AuAgSn2, (10-10) slab, approximately 7 Å thick, with Pb on the outermost Sn sites by LDA -> DOS near E_F (about ±0.2 eV) 0.598 states/eV per atom
WMoGe2Si2 in P4mm, (110) surface, 9.3 Å film by PBE -> DOS near E_F (about ±0.2 eV) 0.616 states/eV per atom
(10-10) ZrTi2 surface in P6/mmm, no. 191, 12.1 Å thick by PBEsol -> DOS near E_F (about ±0.2 eV) 1.443 states/eV per atom
FeMoSi2 in P21, no. 4 by PBE -> DOS near E_F (about ±0.2 eV) 0.755 states/eV per atom, spin polarization ratio near the Fermi energy 0.99 %, largest local spin magnetic moment μ_spin 0.661 Bohr magnetons
(001) LiTiO2 surface in I41/amd, no. 141, 8.4 Å thick by r2SCAN -> DOS near E_F (about ±0.2 eV) 0.227 states/eV per atom
Ta in Im-3m by PBEsol -> DOS near E_F (about ±0.2 eV) 1.305 states/eV per atom, average Fermi velocity 6.128 10⁵ m/s
(11-20) Ti2InC surface in P63/mmc, no. 194, 4.7 Å thick by PBEsol -> DOS near E_F (about ±0.2 eV) 0.857 states/eV per atom
monteponite (CdO), (110) facet, 11.8 Å thick by PBEsol (remark: doubtful) -> DOS near E_F (about ±0.2 eV) 0.134 states/eV per atom
epsilon-TiH2 in I4/mmm, no. 139 by LDA (VWN) -> DOS near E_F (about ±0.2 eV) 0.431 states/eV per atom
Td-WTe2, isolated sheet, 1L by r2SCAN+rVV10 -> DOS near E_F (about ±0.2 eV) 0.132 states/eV per atom
orthorhombic PtSi in Pnma by PBE -> DOS near E_F (about ±0.2 eV) 0.244 states/eV per atom
RhCo in Pmmn, (100) surface, 5.2 Å film by LDA -> DOS near E_F (about ±0.2 eV) 1.666 states/eV per atom, spin polarization ratio near the Fermi energy -4.05 %, largest local spin magnetic moment μ_spin 1.725 Bohr magnetons
(11-20) CoCu surface in P-6m2, no. 187, 3.7 Å thick by PBEsol -> DOS near E_F (about ±0.2 eV) 1.077 states/eV per atom, largest local spin magnetic moment μ_spin 1.872 Bohr magnetons
NbV, (100) slab, ~8 Å thick by PBE (remark: doubtful) -> DOS near E_F (about ±0.2 eV) 1.278 states/eV per atom
(11-20) TiAl4 surface in R-3m, no. 166, 7.3 Å thick by PBEsol (remark: doubtful) -> DOS near E_F (about ±0.2 eV) 0.597 states/eV per atom
(11-20) Ti2C surface in R-3m, no. 166, 4.6 Å thick by LDA -> DOS near E_F (about ±0.2 eV) 1.243 states/eV per atom
CaF2-type NiSi2 by r2SCAN -> DOS near E_F (about ±0.2 eV) 0.276 states/eV per atom, average Fermi velocity 6.963 10⁵ m/s
(10-10) Y2In surface in P63/mmc, no. 194, 18.5 Å thick by PBE -> DOS near E_F (about ±0.2 eV) 1.117 states/eV per atom
MoC, (10-10) slab, ~8 Å thick by RPBE -> DOS near E_F (about ±0.2 eV) 0.398 states/eV per atom
(010) PtNiSi2 surface in Pmc21, no. 26, 11.7 Å thick by r2SCAN -> DOS near E_F (about ±0.2 eV) 0.470 states/eV per atom
(110) γ-TiAl surface in P4/mmm, no. 123, 6.0 Å thick by PBEsol -> DOS near E_F (about ±0.2 eV) 1.223 states/eV per atom
Ta2NbC3 in Immm, (010) surface, 4.5 Å film by PBE -> DOS near E_F (about ±0.2 eV) 0.370 states/eV per atom
rock-salt TaC in Fm-3m by LDA -> DOS near E_F (about ±0.2 eV) 0.320 states/eV per atom, average Fermi velocity 9.505 10⁵ m/s
(110) B2 TiRu surface, 10.8 Å thick by r2SCAN+rVV10 -> DOS near E_F (about ±0.2 eV) 0.614 states/eV per atom
(110) TiVCN surface in P4/mmm, no. 123, 4.1 Å thick by r2SCAN -> DOS near E_F (about ±0.2 eV) 0.512 states/eV per atom
(0001) ReFe3 surface in P63/mmc, no. 194, 8.1 Å thick by r2SCAN (remark: doubtful) -> DOS near E_F (about ±0.2 eV) 0.958 states/eV per atom, spin polarization ratio near the Fermi energy -50.74 %, largest local spin magnetic moment μ_spin 2.462 Bohr magnetons
(100) TaMoN surface in P4/nmm, no. 129, 4.6 Å thick by PBEsol -> DOS near E_F (about ±0.2 eV) 0.715 states/eV per atom
(111) fluorite-type AuGa2 surface, 14.3 Å thick by PBE -> DOS near E_F (about ±0.2 eV) 0.397 states/eV per atom
(110) TiNbCN surface in P4/mmm, no. 123, 8.7 Å thick by PBE -> DOS near E_F (about ±0.2 eV) 0.393 states/eV per atom
HfSeTe in P3m1, no. 156, isolated sheet, 5L by PBEsol -> DOS near E_F (about ±0.2 eV) 0.225 states/eV per atom
HfZrCO in R3m, (11-20) surface, 9.7 Å film by PBEsol -> DOS near E_F (about ±0.2 eV) 0.375 states/eV per atom
NbW2S5Se in Cm, no. 8, isolated sheet, 1L by PBE+D3(BJ) -> DOS near E_F (about ±0.2 eV) 0.387 states/eV per atom